DFT results

* F-43m CdS(110) on Cmce Ba2PdF6(100): r2SCAN+rVV10 with HSE06 band edges valence-band edge of CdS above that of Ba2PdF6 1.93 eV, conduction-band edge of CdS above that of Ba2PdF6 0.0135 eV
* cubic OsSi(100)/cubic CaO(100) heterostructure: r2SCAN+rVV10 with HSE06 band edges valence-band edge of OsSi above that of CaO 3.62 eV, conduction-band edge of OsSi above that of CaO -0.901 eV
* cubic GaAs(110)/tetragonal Dy2O2Te(103) heterostructure: r2SCAN+rVV10 with HSE06 band edges (remark: 4f levels left out) valence-band edge of GaAs above that of Dy2O2Te 0.218 eV, conduction-band edge of GaAs above that of Dy2O2Te -0.143 eV
* tetragonal ZnSiAs2(101)/monoclinic Ga2O3(100) heterostructure: r2SCAN+rVV10 with HSE06 band edges valence-band edge of ZnSiAs2 above that of Ga2O3 2.73 eV, conduction-band edge of ZnSiAs2 above that of Ga2O3 0.252 eV